DFT results

Q: What does r2SCAN give for Os on Al's site in α-Al2O3 (R-3c) (charge -1, atom: Al with 6 O at 1.79 to 2.01 Å, 3.3 Å from the defect)?
A: The ground-state Bader charge of Al is 2.51 e and the defect-induced change in the Bader charge on aluminum is 0.00 e.